DFT results

Formula & Symmetry & Theory & Atomic volume [Å³/atom] \\
\hline
GaAl₂N₃ & Cmc2₁ & r2SCAN meta-GGA & 10.7 \\